Simulation summary

hybrid DFT (HSE06) run on diamond cubic Si (Fd-3m), Se on Si's site next to a vacancy of Si, charge +1, spin 1/2, about Cs symmetry, nucleus: Si with 3 Si at 2.34 Å, with the most spin (remark: the isotropic part lacks core polarization) finished: smallest-magnitude principal value of the ²⁹Si hyperfine tensor = -242 MHz, intermediate-magnitude principal value of the ²⁹Si hyperfine tensor = -242 MHz, largest-magnitude principal value of the ²⁹Si hyperfine tensor = -413 MHz